tetragonal PbTiO3 (P4mm), +2% uniaxial strain along [100] | PBEsol | E(ε) − E(0) 2.032 meV/atom | uniaxial stress σ (positive in tension) 2.730 GPa
Mn2GaB6 (R-3m) | PET-OMat-S (machine-learned potential) | Hill-averaged shear modulus GH 86.68 GPa | isotropic Young's modulus in the Voigt–Reuss–Hill (VRH) scheme 226.5 GPa | elastic constant C11 449.4 GPa | elastic constant C12 176.9 GPa | elastic constant C13 83.00 GPa | elastic constant C33 265.9 GPa